Simulation summary

Sr5Zr4O13 in the Ruddlesden-Popper structure, at zero stress by DFT-LDA (remark: not checked against measurements) → total energy minus that of 4 perovskite SrZrO3 + 1 rock-salt SrO 122.3 meV per formula unit